Calculated properties

reaction of HF with the arsenic-doped oxide model cluster SiF3-OAs(OH)2 in water that breaks the Si–O bond, 3 additional explicit water molecules, 1 M etchant, associative mechanism; ωB97M-V/SMD//B3LYP-D4 (remark: this method missed its lab check; the change with temperature is unreliable); Gibbs energy barrier at 80 °C (largest rise from the reactants or any minimum reached first): 54.2 kJ/mol; log10 of the Eyring rate per bond in s⁻¹ (80 °C, 1 mol/L of etchant): 4.8
splitting of Sn(OH)3-OSn(OH)3 (model cluster for SnO2) at its Sn–O bond by aqueous HF with two etchant molecules taking part, explicit solvation by 3 extra waters, 1 molar etchant in preassociated form, bond from metal to entering group formed first; ωB97M-V/SMD//B3LYP-D4 (remark: this method missed its lab check; the change with temperature is unreliable; the metal has fewer neighbors than in many solids, so may react far more easily than its film; the metal may hold too few waters; ωB97M-V's barriers on metals are below measured ones; forms with a further bridge, which can be much lower, were left out); Gibbs energy barrier at 80 °C (largest rise from the reactants or any minimum reached first): 64.1 kJ/mol; log10 of the Eyring rate per bond in s⁻¹ (80 °C, 1 mol/L of preassociated etchant): 3.4
the aqueous cleavage of the Si-N bond of SiCl(OH)2-NHSiH3 (a cluster model of nitride with leftover Cl) by F⁻, 3 further explicit waters, etchant at 1 mol/L, associative path; ωB97M-V/SMD//B3LYP-D4 (remark: this method missed its lab check; the change with temperature is unreliable; a lower path may exist; ωB97M-V's Si-N barriers are far below those from measured etch rates); Gibbs energy barrier at 80 °C (largest rise from the reactants or any minimum reached first): 87.9 kJ/mol; log10 of the Eyring rate per bond in s⁻¹ (80 °C, 1 mol/L of etchant): -0.1
attack by OH⁻(aq) on the SiON model cluster Si(NH2)3-OSiH3 with rupture of the Si–O bond, 3 additional explicit water molecules, 1 M etchant, associative mechanism; ωB97M-V/SMD//B3LYP-D4 (remark: this method missed its lab check; the change with temperature is unreliable); Gibbs energy barrier at 80 °C (largest rise from the reactants or any minimum reached first): 78.9 kJ/mol; log10 of the Eyring rate per bond in s⁻¹ (80 °C, 1 mol/L of etchant): 1.2
Si-Si bond breaking in Si(GeH3)(SiH3)(OH)-SiH3 (cluster model of SiGe, etchant: HF, solvent: water), 3 additional explicit water molecules, 1 M etchant, associative mechanism; ωB97M-V/SMD//B3LYP-D4 (remark: this method missed its lab check; the change with temperature is unreliable); Gibbs energy barrier at 80 °C (largest rise from the reactants or any minimum reached first): 99.9 kJ/mol; log10 of the Eyring rate per bond in s⁻¹ (80 °C, 1 mol/L of etchant): -1.9
water attack on cluster-modeled GaN (Ga(OH)2(H2O)-NH2) with Ga-N bond rupture in aqueous solution, +3 explicit H2O, pure H2O, hydrolysis; ωB97M-V/SMD//B3LYP-D4 (remark: this method missed its lab check; the change with temperature is unreliable; the metal has fewer neighbors than in many solids, so may react far more easily than its film; the metal may hold too few waters; ωB97M-V's barriers on metals are below measured ones); Gibbs energy barrier at 80 °C (largest rise from the reactants or any minimum reached first): 57.6 kJ/mol; log10 of the Eyring rate per bond in s⁻¹ (80 °C, in pure water): 4.4; Gibbs energy barrier at 160 °C (largest rise from the reactants or any minimum reached first): 70.7 kJ/mol; log10 of the Eyring rate per bond in s⁻¹ (160 °C, in pure water): 4.4
aqueous cleavage of the Si-O bond of Si(CH2NH2)(OH)2-OSiH3 (a cluster model of a low-k film or a silane's monolayer) by F⁻, 3 additional explicit water molecules, 1 M etchant, associative mechanism; ωB97M-V/SMD//B3LYP-D4 (remark: this method missed its lab check; the change with temperature is unreliable); Gibbs energy barrier at 80 °C (largest rise from the reactants or any minimum reached first): 50.0 kJ/mol; log10 of the Eyring rate per bond in s⁻¹ (80 °C, 1 mol/L of etchant): 5.5
Ge–Ge oxidation by H2O2(aq) in the Ge(OH)3-GeH3 cluster model of Ge, stepwise oxidation mechanism, 3 additional explicit waters, etchant concentration 1 mol/L; ωB97M-V/SMD//B3LYP-D4 (remark: this method missed its lab check; the change with temperature is unreliable; ωB97M-V's barriers for Ge and SiGe are far above those from measured etch rates); Gibbs energy barrier at 80 °C (largest rise from the reactants or any minimum reached first): 136.9 kJ/mol; log10 of the Eyring rate per bond in s⁻¹ (80 °C, 1 mol/L of etchant): -7.4